{"compound": "Al6P5As", "space_group": "P-4m2", "method": "SCAN", "remark": "doubtful: it includes the strain energy of another functional's geometry", "formation energy from the elements [eV atom⁻¹]": -0.72}
{"compound": "ordered ZrS0.5Se1.25Te0.25", "space_group": "P3m1", "method": "rVV10", "V/N [Å^3/atom]": 25.9}
{"compound": "ordered InSe0.75S0.25", "space_group": "R3m", "system": "uniaxial strain ε = +0.5% along [11-20]", "method": "MACE-MPA-0+D3(BJ) (machine-learned potential)", "lowest zone-centre optic mode frequency (negative when imaginary) [cm⁻¹]": 17.09}
{"compound": "ordered Ba0.5Sr1.5SnTe3", "space_group": "Cm", "method": "PBEsol", "incompressibility [GPa]": 37}
{"compound": "ordered In0.5Al2.5As2Bi", "space_group": "P3m1", "method": "LAK", "remark": "doubtful: it includes the strain energy of another functional's geometry", "formation energy from the elements [eV atom⁻¹]": -0.25}
{"compound": "Mg3NBi", "space_group": "Pm-3m", "system": "at 15 gigapascals", "method": "GLLB-SC", "theoretical band gap [eV]": 2.18}
{"compound": "AgAl3As2Se2", "space_group": "P-4m2", "method": "r2SCAN+SOC", "theoretical band gap [eV]": 1.60}
{"compound": "CaInAlGe2", "space_group": "P3m1", "method": "HSE06", "density of states within about 0.2 eV of the Fermi energy [states/eV per atom]": 0.064, "Hill-averaged shear modulus GH [GPa]": 32.72, "Young's modulus (Voigt–Reuss–Hill average) [GPa]": 81.63, "elastic stiffness coefficient c11 [GPa]": 112.1, "elastic stiffness coefficient c12 [GPa]": 35.77, "elastic stiffness coefficient c13 [GPa]": 28.09}
{"compound": "BeCu2Br4", "space_group": "I-42m", "method": "BEEF-vdW", "V/N [Å^3/atom]": 25.5}
{"compound": "Sc2RuCo", "space_group": "P4/mmm", "method": "HSE06", "formation energy from the elements [eV atom⁻¹]": -0.47}
{"compound": "TaIrSi", "space_group": "F-43m", "method": "r2SCAN", "remark": "without LO-TO splitting", "highest optical phonon frequency at Γ [cm⁻¹]": 288}
{"compound": "PdNiSi2", "space_group": "Pmm2", "method": "PBEsol", "V/N [Å^3/atom]": 12.7}